DFT results

Nb3Al intermetallic (Pm-3n), freestanding nanowire (growth direction [110], diameter 0.58 nm), 11-atom Al3Nb8 repeat unit, axial transport at 300 K
functional: PBEsol + non-self-consistent spin-orbit coupling on rescaled r2SCAN geometries
remark: not checked against measurements; partly reconstructed from the ideal cut; functionals differ widely on its moments; very sensitive to the Fermi level; run without spin, though it may be magnetic
ballistic conductance (Fermi level shifted by -0.2 eV): 0.926 G₀
ballistic conductance (Fermi level shifted by -0.1 eV): 0.565 G₀
ballistic conductance (Fermi level shifted by +0.1 eV): 1.13 G₀
ballistic conductance (Fermi level shifted by +0.2 eV): 1.05 G₀